Computed values

Y4PdZn (F-43m) / r2SCAN / unscreened Drude plasma energy: 1.49 eV / position of the lowest plasmon resonance: 12.19 eV / localized surface plasmon resonance quality factor −ε1/ε2 at 633 nm: 0.09 / solar absorptance of an opaque sample: 43 % / fraction of daylight transmitted by a 10-nm-thick film: 23 % / average interband contribution to Im(ε) in the 800–2500 nm range: 34
ZrCo3Si2 (P6/mmm) / r2SCAN / unscreened Drude plasma energy: 4.71 eV / smallest principal value of unscreened ħω_p: 2.88 eV / position of the lowest plasmon resonance: 9.62 eV / solar absorptance of an opaque sample: 43 % / fraction of daylight transmitted by a 10-nm-thick film: 24 % / width of the photon-energy range with hyperbolic dispersion: 0.21 eV
La2TiIr3Si4 (P-4m2) / r2SCAN / unscreened Drude plasma energy: 3.67 eV / smallest principal value of unscreened ħω_p: 2.04 eV / position of the lowest plasmon resonance: 16.16 eV / solar absorptance of an opaque sample: 45 % / fraction of daylight transmitted by a 10-nm-thick film: 30 % / width of the photon-energy range with hyperbolic dispersion: 0.00 eV
V5Ge2As (I4/mcm) / r2SCAN / unscreened Drude plasma energy: 3.72 eV / smallest principal value of unscreened ħω_p: 3.48 eV / position of the lowest plasmon resonance: 20.65 eV / solar absorptance of an opaque sample: 42 % / fraction of daylight transmitted by a 10-nm-thick film: 22 % / width of the photon-energy range with hyperbolic dispersion: 0.00 eV
La2RhAl7 (P-4m2) / r2SCAN / unscreened Drude plasma energy: 2.80 eV / smallest principal value of unscreened ħω_p: 2.03 eV / position of the lowest plasmon resonance: 13.84 eV / localized surface plasmon resonance quality factor −ε1/ε2 at 633 nm: 0.20 / solar absorptance of an opaque sample: 39 % / fraction of daylight transmitted by a 10-nm-thick film: 19 %
Zr3Fe3CuGe2 (P-62m) / r2SCAN / unscreened Drude plasma energy: 2.44 eV / smallest principal value of unscreened ħω_p: 2.10 eV / position of the lowest plasmon resonance: 16.86 eV / solar absorptance of an opaque sample: 46 % / fraction of daylight transmitted by a 10-nm-thick film: 23 % / width of the photon-energy range with hyperbolic dispersion: 0.00 eV
SrLa3In4 (P4/mmm) / r2SCAN / unscreened Drude plasma energy: 3.39 eV / smallest principal value of unscreened ħω_p: 3.29 eV / position of the lowest plasmon resonance: 10.31 eV / localized surface plasmon resonance quality factor −ε1/ε2 at 633 nm: 0.23 / solar absorptance of an opaque sample: 40 % / fraction of daylight transmitted by a 10-nm-thick film: 22 %
V5W4Rh (P4/mmm) / r2SCAN / unscreened Drude plasma energy: 4.56 eV / smallest principal value of unscreened ħω_p: 3.74 eV / localized surface plasmon resonance quality factor −ε1/ε2 at 633 nm: 0.30 / solar absorptance of an opaque sample: 34 % / fraction of daylight transmitted by a 10-nm-thick film: 20 % / width of the photon-energy range with hyperbolic dispersion: 0.00 eV